First-principles data

Ru(0001) slab with an ordered (2×2) overlayer of O adatoms in threefold hcp positions (¼ monolayer), surface Ru atom (bonded to O and 9 Ru, and to Cl of the adsorbate; 1.1 Å below the adsorbate-free surface's top heavy atom; one of 2 alike) beside intact adsorbed MoOCl4, coverage 0.99 per nm² | r2SCAN ΔSCF on r2SCAN+rVV10 geometries (remark: its lab check passed, but had no case like this; at best metastable, as a reacted form is lower) | core-level Ru 3d5/2 binding energy (from the Fermi level, calibrated to one measured line) 280.15 eV | core-level Ru 3d5/2 binding-energy shift (relative to the substrate's own line) 0.15 eV | initial-state part of the Ru 3d5/2 shift (relative to the substrate's own line) 0.19 eV | final-state (screening) part of the Ru 3d5/2 shift (relative to the substrate's own line) -0.04 eV